First-principles data

With PBEsol+DMFT, we obtain for PtIrCu2 (Fm-3m) (on the lattice of PtAgCu2) a largest lasting moment of a d shell in the paramagnet of 0.029 μB, a largest instantaneous moment of a d shell of 0.417 μB and a mass enhancement of the quasiparticles of 1.007.